DFT results

a-HfO2 slab with 6.7 surface OH per nm², reaction O-H* + ZnEt2 → O-ZnEt* + C2H6 (ZnEt2 = diethylzinc) at a full inhibitor layer of (dimethylamino)trimethylsilane (bound by SiMe3(NMe2) + H* → SiC3H9* + C2H7N; 2.5 per nm²), less one molecule per cell,, at a gas pressure of 10 Pa, in a 1.19 nm² simulation cell / transition-state theory on r2SCAN+rVV10 (remark: not checked against measurements; one patch of a glass that a learned potential made; with estimated vibrations) / log10 k_des (k_des in s⁻¹) for the gaseous product at 250 °C: 11.7 / log10 of the reaction probability per surface collision at 250 °C: 0.0
amorphous SiO2 with 4.1 OH per nm², reaction O-H* + Ru(EtCp)2 → O-Ru(EtCp)* + EtCpH (Ru(EtCp)2 = bis(ethylcyclopentadienyl)ruthenium) at a full inhibitor layer of benzotriazole (bound by benzotriazole + OH* → C6H4N3* + H2O; 2.1 per nm²), 1.45 nm² cell, gas at 10 Pa / transition-state theory on optB88-vdW//r2SCAN+rVV10 (remark: not checked against measurements; one patch of a glass that a learned potential made; the separated products may be too high; the slab has a lower form; with estimated vibrations) / log10 k_des (k_des in s⁻¹) for the gaseous product at 250 °C: 9.6
a-Ta2O5 slab with 4.7 surface OH per nm², reaction [C2H3O2]H* + Ru(EtCp)2 → [C2H3O2]Ru(EtCp)* + EtCpH (Ru(EtCp)2 = bis(ethylcyclopentadienyl)ruthenium) at a full inhibitor layer of acetic acid (bound by AcOH + OH* → C2H3O2* + H2O; 3.9 per nm²), at a gas pressure of 10 Pa, in a 1.27 nm² simulation cell / transition-state theory on r2SCAN+rVV10 (remark: not checked against measurements; one patch of a glass that a learned potential made; the reference layer relaxed to a lower form; the slab has a lower form; with estimated vibrations) / log10 k_des (k_des in s⁻¹) for the gaseous product at 250 °C: 10.4
a-Al2O3 slab with 7.2 surface OH per nm², reaction C7H18NO3Si* + H* → C7H19NO3Si at a full inhibitor layer of (3-aminopropyl)triethoxysilane (bound by APTES + H* → SiC7H18NO2* + C2H6O; 0.9 per nm²), surface cell area 1.11 nm² / transition-state theory on r2SCAN+rVV10 (remark: this method missed its lab check on layers' densities and losses; one patch of a glass that a learned potential made; the slab has a lower form) / log10 k_des (k_des in s⁻¹) for the gaseous product at 250 °C: 1.6
monoclinic ZrO2(-111), hydroxylated (4.5 bridging OH per nm²), reaction [C4H10O3P]H* + Ru(EtCp)2 → [C4H10O3P]Ru(EtCp)* + EtCpH (Ru(EtCp)2 = bis(ethylcyclopentadienyl)ruthenium) at a full inhibitor layer of butylphosphonic acid (bound by BuPO3H2 + OH* → PC4H10O3* + H2O; 4.5 per nm²), at a gas pressure of 10 Pa, in a 1.33 nm² simulation cell / transition-state theory on optB88-vdW//r2SCAN+rVV10 (remark: not checked against measurements; the reference layer relaxed to a lower form; with estimated vibrations) / log10 k_des (k_des in s⁻¹) for the gaseous product at 250 °C: 7.0
Mo (110), bare, reaction C2H5* → C2H4 + H* at a full inhibitor layer of iodoethane (bound by EtI → C2H5* + I*; 2.6 per nm²), surface cell area 1.54 nm² / transition-state theory on r2SCAN+rVV10 (remark: this method missed its lab check on layers' densities and losses) / log10 k_des (k_des in s⁻¹) for the gaseous product at 250 °C: 5.9
clean TiN(100), reaction C8H11O2Si* + H2 → C8H12O2Si + H* at a full inhibitor layer of trimethoxy(phenyl)silane (bound by SiPh(OMe)3 → SiC8H11O2* + CH3O*; 1.1 per nm²), at a gas pressure of 10 Pa, in a 1.78 nm² simulation cell / transition-state theory on r2SCAN+rVV10 (remark: this method missed its lab check on layers' densities and losses; its electronic state is in doubt; other bonds change too) / log10 k_des (k_des in s⁻¹) for the gaseous product at 250 °C: 11.5 / log10 of the reaction probability per surface collision at 250 °C: -24.1
amorphous WO3 with 4.1 OH per nm² (a model of tungsten's native oxide), carrying the product of O-H* + Ru(acac)2(CO)2 → O-Ru(acac)(CO)2* + Hacac, reaction Ru(acac)(CO)2* + H2 → RuH(CO)2* + Hacac, 1.46 nm² cell, gas at 10 Pa / transition-state theory on HSE06-D3(BJ)//r2SCAN+rVV10 (remark: not checked against measurements; one patch of a glass that a learned potential made; the precursor's own reaction is doubtful) / log10 k_des (k_des in s⁻¹) for the gaseous product at 250 °C: 12.9
Si(110) covered by a monolayer of hydrogen (one atom bound to each uppermost Si), reaction Mo(CO)6 → Mo(CO)5* + CO, at a gas pressure of 10 Pa, in a 1.25 nm² simulation cell / transition-state theory on optB88-vdW//r2SCAN+rVV10 (remark: not checked against measurements) / log10 k_des (k_des in s⁻¹) for the gaseous product at 250 °C: 12.7
a-Si3N4 with 4.3 F/nm² and 4.3 NH/nm², reaction Ru(PhEt)(Et-chd) → Ru(PhEt)* + Et-chd (Ru(PhEt)(Et-chd) = (1-ethyl-1,4-cyclohexadiene)(ethylbenzene)ruthenium), at a gas pressure of 10 Pa, in a 1.16 nm² simulation cell / transition-state theory on ωB97M-V//r2SCAN+rVV10 (remark: not checked against measurements; its edge-sharing tetrahedra may be unusually reactive; one patch of a glass that a learned potential made; the slab has a lower form) / log10 k_des (k_des in s⁻¹) for the gaseous product at 250 °C: 12.6
hydroxylated wurtzite ZnO(0001), with 5.6 bridging OH per nm², reaction [C4H9S]* + MoO2Cl2 → Cl* + [C4H9S]MoO2Cl at a full inhibitor layer of butanethiol (bound by BuSH + OH* → C4H9S* + H2O; 5.5 per nm²), less one molecule per cell,, 1.44 nm² cell, gas at 10 Pa / transition-state theory on HSE06-D3(BJ)//r2SCAN+rVV10 (remark: not checked against measurements; in the adsorbed product the ligand only bridges to the surface; other bonds change too; the polar slab has an unscreened field; the separated products may be too high; with estimated vibrations) / log10 k_des (k_des in s⁻¹) for the gaseous product at 400 °C: 12.8
Ru (0001), bare, reaction C11H19O2* + H2O → Hthd + OH* at a full inhibitor layer of 2,2,6,6-tetramethyl-3,5-heptanedione (enol) (bound by Hthd → C11H19O2* + ½ H2; 1.9 per nm²), at a gas pressure of 10 Pa, in a 1.57 nm² simulation cell / transition-state theory on r2SCAN+rVV10 (remark: this method missed its lab check on layers' densities and losses; the reference surface relaxed to a lower form) / log10 k_des (k_des in s⁻¹) for the gaseous product at 250 °C: 5.2 / log10 of the reaction probability per surface collision at 250 °C: -3.4
wurtzite CoO(0001) with 5.7 bridging OH per nm² (a model of cobalt's native oxide), reaction C6H11O* + H2O → C6H12O + OH* at a full inhibitor layer of 3-hexyne (bound by hexyne + H* → C6H11*; 2.8 per nm²), 1.40 nm² cell, gas at 10 Pa / transition-state theory on optB88-vdW//r2SCAN+rVV10 (remark: r2SCAN+rVV10 missed its lab check on layers' densities and losses; this method nearly closes the oxide's gap) / log10 k_des (k_des in s⁻¹) for the gaseous product at 250 °C: 11.9
Cu (111), bare, reaction [C4H9O3P]H* + Hf(NEtMe)4 → [C4H9O3P]Hf(NEtMe)3* + HNEtMe (Hf(NEtMe)4 = tetrakis(ethylmethylamido)hafnium) at a full inhibitor layer of butylphosphonic acid (bound by BuPO3H2 → PC4H10O3* + ½ H2; 5.4 per nm²), less one molecule per cell,, at a gas pressure of 10 Pa, in a 1.48 nm² simulation cell / transition-state theory on optB88-vdW//r2SCAN+rVV10 (remark: not checked against measurements; a chelated product may be lower; a product has no bond to the surface, and might desorb; the reference layer relaxed to a lower form; the separated products may be too high; with estimated vibrations) / log10 k_des (k_des in s⁻¹) for the gaseous product at 250 °C: 8.9
Ge(100)-2×1:H, with a single H on every dimer atom, reaction Ge-H* + Si2H6 → Ge-SiH2(SiH3)* + H2, at a gas pressure of 10 Pa, in a 1.28 nm² simulation cell / transition-state theory on HSE06-D3(BJ)//r2SCAN+rVV10 (remark: not checked against measurements; other bonds change too) / log10 k_des (k_des in s⁻¹) for the gaseous product at 250 °C: 12.6
bare Co(0001), reaction [C2H5O]* + HfCl4 → Cl* + [C2H5O]HfCl3 at a full inhibitor layer of ethanol (bound by EtOH → C2H5O* + ½ H2; 5.4 per nm²), less one molecule per cell,, 1.47 nm² cell, gas at 10 Pa / transition-state theory on optB88-vdW//r2SCAN+rVV10 (remark: not checked against measurements; other bonds change too; the reference layer relaxed to a lower form; with estimated vibrations) / log10 k_des (k_des in s⁻¹) for the gaseous product at 250 °C: 10.8